Computed values

r2SCAN gives an interstitial Cl atom (Cl(i)) in AuAl2 (Fm-3m, No. 225) (most stable site, Cl next to 4 Al and 1 Au, host Au displaced off the lattice sites, Cl taken from HCl with release of H2) (remark: not checked against measurements) an E_sol (no ZPE) of 3.21 eV and an E_sol (with ZPE) of 3.19 eV.
optB88-vdW//r2SCAN+rVV10 gives the reaction [C4H9S]* + MoO2Cl2 → Cl* + [C4H9S]MoO2Cl at a full inhibitor layer of butanethiol (bound by BuSH → C4H9S* + H*; 5.1 per nm²) on bare TiSi2(001) in the C54 phase (simulation cell cross-section 1.57 nm²) (remark: not checked against measurements; the slab has a lower form) a reaction energy to the fully separated products, referenced to the separated reactants of 0.33 eV.